First-principles data

ωB97X-D3(BJ) predicts that the pre-reaction complex of the gas-phase protolysis Hf(NH₂)Cl₃ + NH₃ → Hf(NH₂)₂Cl₂ + HCl (singlet) has a Hf–Cl distance (bond broken in the reaction) of 2.38 Å, a Mayer bond order for the hafnium–chlorine bond that undergoes cleavage in the reaction of 1.02, a H–N distance (bond broken in the reaction) of 1.02 Å, a Mayer bond order for the hydrogen–nitrogen bond that undergoes cleavage in the reaction of 0.97, a hafnium–nitrogen distance for the bond that the reaction forms of 2.40 Å and a Mayer bond order (MBO) of the Hf–N bond created during the reaction of 0.36.